{"formula": "BaSnTi2O6", "sg": "Amm2", "xc": "RPBE", "remark": "doubtful: it relaxed to a cell whose proportions differ from the given one's by over 8%", "average electron effective mass [m₀]": 1.75}
{"formula": "4H-silicon carbide", "sg": "P63mc", "case": "biaxially strained by +1.6% in the (11-20) plane", "xc": "GFN1-xTB (tight binding)", "average electron effective mass [m₀]": 0.54, "experiment": "unstrained SiC (4H, P63mc): electron mass = 0.36 m_e (300 K)"}
{"formula": "Ga3AlAs3Sb", "sg": "Cm", "case": "+0.8% uniaxial strain along [001]", "xc": "DFT (PBEsol)", "remark": "doubtful: the gap is so narrow that the bands may be inverted", "average electron effective mass [m₀]": 0.04}
{"formula": "Sr2ZrTiO6", "sg": "P4/mmm", "case": "at 5 GPa", "xc": "DFT (PBEsol)", "average electron effective mass [m₀]": 0.59}
{"formula": "In4Ga2P5As", "sg": "Pm", "xc": "DFT (PBE)", "average electron effective mass [m₀]": 0.04}
{"formula": "ordered In0.75Ga0.25Te", "sg": "I422", "xc": "r2SCAN meta-GGA", "average electron effective mass [m₀]": 0.17}
{"formula": "HfGe3O8", "sg": "P-42m", "xc": "optB88-vdW", "average electron effective mass [m₀]": 0.30}
{"formula": "magnesium metasilicate ilmenite", "xc": "DFT (PBEsol)", "average electron effective mass [m₀]": 0.38}
{"formula": "Hf2GeSiO8", "sg": "I-4", "xc": "DFT (PBE)", "average electron effective mass [m₀]": 1.22}
{"formula": "YScGa2N4", "sg": "Cm", "case": "fixed YScAl2N4 cell", "xc": "DFT (PBE)", "average electron effective mass [m₀]": 0.40}
{"formula": "TiSnS4", "sg": "P3m1", "xc": "PBE+D3(BJ)", "average electron effective mass [m₀]": 0.78}
{"formula": "Cs2NaInCl6", "sg": "Fm-3m", "case": "+1.6% biaxial strain in the (001) plane, other dimensions held", "xc": "DFT (PBEsol)", "average electron effective mass [m₀]": 0.43}
{"formula": "ordered In0.5Ga0.5S", "sg": "R3m", "xc": "PBE+D3(BJ)", "average electron effective mass [m₀]": 0.16}
{"formula": "ordered W0.5Mo0.5O3", "case": "2D form, in-plane uniaxial ε = -1%, ⊥ shortest lattice translation", "xc": "DFT (PBEsol)", "average electron effective mass [m₀]": 0.44}
{"formula": "ordered Hf0.5Zr0.5O2", "sg": "Pc", "xc": "DFT (PBE)", "average electron effective mass [m₀]": 1.61}
{"formula": "InSc3O6", "sg": "Cm", "xc": "DFT (PBEsol)", "average electron effective mass [m₀]": 0.65}